Q: What does DD-PBE0 on HSE06 geometries give for germanium on the gallium site complexed with calcium on the gallium site in wurtzite gallium mononitride (charge +1, spin 1/2, about C1 symmetry, nucleus: Ga with 4 N at 1.92 to 1.96 Å, 1.96 Å from the atom with the most spin, the higher in isotropic coupling's size of 2 such) (remark: the isotropic part lacks core polarization)?
A: The Fermi contact term for ⁶⁹Ga is -93.1 MHz and the anisotropic part (A∥ − a_iso)/2 of the ⁶⁹Ga hyperfine interaction is 1.76 MHz.